First-principles data

With r²SCAN, we obtain for Ba2Ag6ZnGa [R-3m] a gallium 4s occupation number per atom of 1.5, a mean energy of the filled gallium 4s states measured from the Fermi level of -6.79 eV, a gallium 4p occupation number per atom of 3.1 and a mean energy of the filled gallium 4p states measured from the Fermi level of -2.50 eV.